Calculated properties

Formula & Space group & Method & Result \\
\hline
Cd$_{3}$As$_{2}$O$_{8}$ & P-1 & GGA-PBEsol & aggregate shear-wave velocity V$_{S}$ 1.823 km s⁻¹; Debye temperature Θ$_{D}$ from the average sound velocity 251.5 K \\
MgCdZnSe$_{3}$ & P1 & GGA-PBEsol & aggregate shear-wave velocity V$_{S}$ 1.969 km s⁻¹; Debye temperature Θ$_{D}$ from the average sound velocity 224.0 K; hole effective mass (harmonic mean over directions) 0.290 m0 \\
Ag2HgCl2Br2 & C2 & GGA-PBEsol & aggregate shear-wave velocity V$_{S}$ 0.778 km s⁻¹; Debye temperature Θ$_{D}$ from the average sound velocity 84.98 K \\
TiAuZnSn & Pmmm & GGA-PBEsol & aggregate shear-wave velocity V$_{S}$ 2.236 km s⁻¹; Debye temperature Θ$_{D}$ from the average sound velocity 289.4 K \\